Computed values

Calculations on the Al(C)–Hᵢ pair in cubic diamond (C) (charge-state-specific ground-state geometry) with DFT-HSE06 (remark: the pair may not be bound) yield a formation energy change ΔE_form at the VBM for defect charge -2 and a -1.5% hydrostatic change in cell volume of 696 meV, a formation energy change ΔE_form at the VBM for defect charge -2 and a +1.5% hydrostatic change in cell volume of -684 meV, an E_f(ε) − E_f(0) for charge state q = -2 with EF at the VBM, biaxial strain ε = -2% in the (001) plane, most favorable orientation of 1044 meV, an E_f(ε) − E_f(0) for charge state q = -2 with EF at the VBM, biaxial strain ε = +2% in the (001) plane, most favorable orientation of -2265 meV, a ΔE_form (-1% strain, uniaxial stress ∥ [110], q = -2, EF at VBM, most stable orientation) of 177 meV and a ΔE_form (+1% strain, uniaxial stress ∥ [110], q = -2, EF at VBM, most stable orientation) of -706 meV.
Calculations on the reaction AlBrCl* → AlCl* + Br* on Al-terminated γ-TiAl(110) with RPBE//rev-vdW-DF2 (remark: this method puts whole depositions too far uphill) yield a ΔrE for separately adsorbed species of 0.17 eV.